W at the Σ3 (111)[1-10] symmetric tilt grain boundary in bcc Mo, substituting on the most compressed Mo site, one solute atom per 0.69 nm² by r2SCAN (remark: this method missed its lab check) => segregation energy from a substitutional site in bulk Mo (negative if bound) 0.10 eV